Calculated properties

DD-r2SCANH with spin-orbit coupling predicts that SbBr3 in Pnma has a theoretical band gap of 4.50 eV. HSE06 gives pyrite-type CdS<sub>2</sub> a theoretical band gap of 2.19 eV.